Calculated properties

| Compound | Symmetry | Case | Theory | Remark | Result |
|---|---|---|---|---|---|
| Rh(acac)3 in the solid state | - | molecular crystal, space group P21/c, 4 formula units per primitive cell, hypothetical packing copied from the Cr analogue | rev-vdW-DF2 | this method missed its lab check on differences between like compounds; probably too high, as the crystal has no thermal expansion or disorder | Δ$_{sub}$S at 298 K and 1 bar 272 J/(mol K) |
| HfZrO4 | Pc | Cu on Hf's site, net spin 2 μB at charge -1 and 1 μB at charge -2 | r2SCAN | the host also self-traps holes; such barriers missed their lab check, and real ones can be far lower | nonradiative hole capture barrier in the Marcus approximation, charge state -2 before capture 0.05 eV |
| bilayer of α-In2Se3 (fourfold side up) on α-In2Se3 (fourfold side down) in AbBcA CaBbC stacking | - | sites lettered from the bottom, anions in capitals | HSE06-D3(BJ) on r2SCAN+rVV10 geometries | not checked against measurements; sensitive to the layer spacing, which this method didn't relax | energy relative to AbBcA BcAaB stacking 16.91 meV per unit cell |
| an isolated pair of neutral Sn and Bi atoms | - | lowest electronic state found, head-on collision, by centre-of-mass energy | scalar-relativistic CCSD(T) | not checked against measurements; lacks spin-orbit coupling, which matters here | minimum interatomic separation R$_{min}$ in a collision at 1 eV 2.105 angstrom; minimum interatomic separation R$_{min}$ in a collision at 3 eV 2.006 angstrom; minimum interatomic separation R$_{min}$ in a collision at 10 eV 1.814 angstrom; minimum interatomic separation R$_{min}$ in a collision at 30 eV 1.578 angstrom; minimum interatomic separation R$_{min}$ in a collision at 100 eV 1.296 angstrom |
| bare CoSi2(111), ending in a Si-Co-Si trilayer | - | N atom (bonded to 2 C and Hf, and to Si of the surface; one of 3 alike) of intact adsorbed Hf(NEtMe)4, coverage 0.91 per nm² | PBEsol ΔSCF on r2SCAN+rVV10 geometries | not checked against measurements | core-level N 1s binding-energy shift (relative to N bonded to 2 C and Hf in gaseous Hf(NEtMe)4, after adding the adsorbate-free surface's work function) 1.30 eV |
| platinum | Fm$\bar{3}$m, no. 225 | isolated 2.94 nm thick (111) slab, 13 atomic layers, 300 K, current along [10-1] | RPBE on rescaled PBEsol geometries | not checked against measurements | width-normalized ballistic conductance 67.6 G₀/nm; ballistic electrical conductance divided by cross-section area 1.75 ×10¹⁵ S/m²; ballistic conductance per unit area relative to bulk 0.869; ratio of electrical conductivity to that of the bulk for a common constant relaxation time 0.712 |
| gas-phase dissociation AuMe2⁺ → AuMe + CH3⁺ | - | - | ωB97M-V//ωB97X-D3(BJ) | not checked against measurements | E$_{diss}$ at 0 K 3.43 eV |
| Zn2SnO4 | P4122 | B on Zn's site, on the 4a site with 6 O neighbours at a mean 2.13 Å, in the growth that favours it most, with chemical potentials relative to the elements of -2.44 eV for B and -0.48 eV for Zn | r2SCAN with HSE06 band edges | not checked against measurements | defect formation energy ΔH$_{D}$,q (q = +1, E$_{F}$ = E$_{V}$) -1.25 eV; formation energy for E$_{F}$ in the middle of the band gap 0.38 eV |
| nitrogen interstitial in the subsurface region of IrSi(011) (Si-terminated) | - | axes b < a < c, 1.3 N atoms/nm², most stable site up to 2.15 Å deep | BEEF-vdW on rescaled rev-vdW-DF2 geometries | the same calculation in rev-vdW-DF2 missed its lab check on pure metals | E$_{abs}$(N) vs. NH$_{3}$(g) − 3/2 H$_{2}$(g) (exothermic if < 0) 2.95 eV; energy relative to the N adatom 1.32 eV |
| bixbyite indium oxide | Ia$\bar{3}$, no. 206 | Mo$_\text{In}$, on the In site with 6 O neighbours at a mean 2.19 Å, net spin 0 μB at charge +3 and 1 μB at charge +2 | r2SCAN | the host also self-traps holes; such energies were too low in their lab check | vertical transition energy for radiative hole capture, initial charge state +2 0.31 eV |
| Si(100)-(2×1):H with one H per dimer atom | - | etch step H2O2(g) → H2O (near the surface, with no covalent bond to it) + O (on the site's own Si and its neighbour Si), with the surface's Si-Si parted (the first reaction of H2O2 near the Si-O back bond of (*O)(*Si)(*SiH)SiH; O inserted in one of its back bonds), 1.18 nm² cell | HSE06-D3(BJ)//r2SCAN+rVV10 | its k-points omit Γ, so the gap may be too wide | theoretical pre-reaction bandgap of the thin slab with surface states 2.29 eV; E$_{HOMO}$ − E$_{vac}$ of the slab before reaction -5.59 eV; LUMO level of the slab before the etch step (E$_{vac}$ = 0) -3.31 eV; theoretical transition-state bandgap of the thin slab with surface states 1.69 eV; theoretical E$_{gap}$ (thin slab, incl. surface states, products adsorbed) 2.30 eV |
| CH$_{3}$CH(C)NCHCNC(CH$_{2}$)CH$_{2}$ adsorbed on the Ni(111) surface | - | - | rev-vdW-DF2 | - | shortest adsorbate-to-substrate C–Ni bond distance 1.83 angstrom; shortest adsorbate-to-substrate N–Ni bond distance 1.91 angstrom; longest C–C bond in the adsorbed species 1.53 angstrom; maximum C-N bond length within the adsorbate 1.49 angstrom |
| NH$_{2}$O⁻-induced Si–Si cleavage of SiH(SiH$_{3}$)$_{2}$-SiH$_{3}$ in water (cluster model for Si) | - | 3 further explicit waters, etchant at 1 mol/L, associative path | PBE0-D3(BJ)/SMD//B3LYP-D4 | this method missed its lab check; the change with temperature is unreliable | log10(k$_{Eyring}$/s⁻¹) per bond at 80 °C with 1 mol/L etchant -0.7 |
| gas-phase reaction AsH2I → AsH + HI | - | - | PBE0-D3(BJ)//ωB97M-V | not checked against measurements; the products need a change of spin | single-step barrier height in enthalpy at 298 K 208.3 kJ mol⁻¹ |
| monoclinic (P21/c) Hf0.5Zr0.5O2 with Sn on 37.5% of the cation sites | - | stress-free, one quasi-random Sn12Hf10Zr10O64 cell | PBEsol | the monoclinic phase is strongly distorted | one third of the trace of the static dielectric tensor at fixed strain 20.8; smallest principal component of the clamped static dielectric tensor 15.3; ε$_{2}$^S (static, ε$_{1}$^S ≤ ε$_{2}$^S ≤ ε$_{3}$^S, principal values) 20.3; largest eigenvalue of the static dielectric tensor at fixed strain 26.6 |
| (101) surface of α-cristobalite SiO$_{2}$ with a single-silanol density of 4.9 nm⁻² | - | C atom (in CH5AlN; bonded to 3 H and Al) of the adsorbed product of the step O-AlMe2* + NH3 → O-AlMe(NH2)* + CH4 (earlier: AlMe3 monomer binds at O-H and loses Me as CH4), coverage 0.61 per nm² | HSE06 ΔSCF on r2SCAN+rVV10 geometries | not checked against measurements; the product may have lower forms | ΔE$_{B}$(C 1s) relative to gaseous Me3Al (reference C bound to 3 H and Al) -0.39 eV |